amorphous HfO2 with 6.7 OH per nm², methoxo(methyl)bis(methylcyclopentadienyl)hafnium adsorbed on a full inhibitor layer of ethanol (bound by EtOH + OH* → C2H5O* + H2O; 5.9 per nm²), less one molecule per cell,, 1.19 nm² cell | r2SCAN+rVV10 (remark: not checked against measurements; one patch of a glass that a learned potential made) | adsorption energy of the intact molecule, negative when bound: -0.96 eV